compound & space group & functional & ε′(633 nm) & ε$_{2}$ at 633 nm \\
\hline
ScCu$_{2}$ & I4/mmm, #139 & r²SCAN & 5.4 & 15 \\